Simulation summary

DFT (r2SCAN) gives a (10-10)-oriented MgAl2Si2 surface (No. 164) (top layer half a layer of Mg, then AlSi) a direction-averaged surface stress (tensile positive) of -0.2 N/m.
DFT (r2SCAN) predicts that monoclinic Nb6C5 (C2/m) has an E_form of -0.7 eV/atom.
DFT (r2SCAN) gives a (10-1)-oriented sodium hexahydroaluminate surface (No. 14) (top layer H, then H) a surface formation energy of 0.5 J m⁻².
r2SCAN with HSE06 band edges gives interstitial H in CaAl2O(BO3)2 (R-3c) (in the growth that favours it most) an E_form (EF at midgap) of 0.95 eV.
HSE06 on a learned potential's paths gives migration of the Te interstitial in BiSbTe3 (No. 10) (path: the easiest) a migration barrier of 0.27 eV.
DFT (r2SCAN) gives a (100)-oriented Mn2CoAl3 surface (No. 123) (top layer half a layer of Al, then Mn2Co) an outward relaxation of surface Al atoms relative to the slab center of -0.06 Å.
r2SCAN+rVV10 with HSE06 band edges predicts that a S substitutional on F in C6H2PO2F5 (No. 4) (position 2a, x/a = 0.22, y/b = 0.74, z/c = 0.64) has a transition level ε(+1/0) measured from the VBM of 0.57 eV, a transition level ε(+1/0) measured down from the CBM of 4.47 eV, a transition level ε(0/-1) measured from the VBM of 2.83 eV and a transition level ε(0/-1) measured down from the CBM of 2.21 eV.
DFT (r2SCAN) gives a dilute Cu solute in B2 MnNi (Pm-3m) (remark: it replaces Ni) an enthalpy of solution at saturation of 0.14 eV and a solute misfit volume of 0.8 Å³ per solute atom.
hybrid DFT (HSE06) gives the O self-interstitial in Dion–Jacobson CsBa2Ta3O10 a transition level ε(+2/+1) measured from the VBM of 0.65 eV, a transition level ε(+2/+1) measured down from the CBM of 2.73 eV, a transition level ε(+1/0) measured from the VBM of 1.51 eV, a transition level ε(+1/0) measured down from the CBM of 1.87 eV, a transition level ε(0/-2) measured from the VBM of 3.07 eV and a transition level ε(0/-2) measured down from the CBM of 0.31 eV.
hybrid DFT (HSE06) predicts that a (010)-oriented Ca2HfS4 surface (No. 65) (top layer half a layer of HfS2, then S, from the bulk band edges) has a CBM depth below vacuum of 4.0 eV.
DFT (r2SCAN) gives the (100) surface of B2 AuZn (Pm-3m) (ending in half a plane of Zn over Au) a work function φ of 4.2 eV.
DFT (r2SCAN) predicts that a random alloy of La0.75Gd1.25O3 (Ia-3) has an E_form of -3.7 eV/atom.
r2SCAN+rVV10 with HSE06 band edges gives a Mg antisite on the Hg site in ordered Mg0.5Hg0.5Te (No. 122) (at the chemical potential limit most favorable to the defect) a ΔEf(q = +2) with the Fermi energy at the VBM of 0.84 eV and a ΔEf(q = 0) with the Fermi energy at the VBM of -0.03 eV.
r2SCAN with HSE06 band edges predicts that a Sb antisite on the Co site in CoSbS3 (No. 62) (remark: further charges may be stable) has a ZPL for capture of a valence-band hole (initial charge state +1) of 0.59 eV, a dFC (hole capture, initial charge state +1) of 0.16 eV, a mean phonon energy ħω for hole capture at q = +1 of 29 meV, a lower limit on the Huang–Rhys factor for hole capture by a center of charge +1 of 5.3, a classical barrier height Eb for nonradiative h⁺ capture at q = +1 of 0.30 eV and a luminescence band maximum for radiative capture of a hole by the defect with charge +1 of 0.43 eV.
hybrid DFT (HSE06) predicts that the complex formed by the Li interstitial and a P substitutional on N in wurtzite gallium mononitride (No. 186) has an association energy (Fermi level at the valence band maximum, energy released on pairing) of 0.09 eV, an association energy (Fermi level in the middle of the gap, energy released on pairing) of 0.25 eV, an association energy (Fermi level at the conduction band minimum, energy released on pairing) of 0.25 eV and an association energy (neutral defects, energy released on pairing) of 0.25 eV.
r2SCAN+rVV10 with HSE06 band edges predicts that the H interstitial in Rb2Pt3S4 (No. 69) has a luminescence band width at 300 K for capture of a hole by the defect with charge 0 of 0.36 eV.